Calculated properties

Compound; Space group; Case; Method; Length of the most stretched Mo–Mo bond at 12.5% tensile strain [Å]; Length of the most stretched Mo–Mo bond at 15% tensile strain [Å]
molybdenum; No. 229; constant hydrostatic P = 4 GPa, tension ∥ [100], other σij relaxed, σ and ε referenced to the state under P alone; r²SCAN; 3.528; 3.607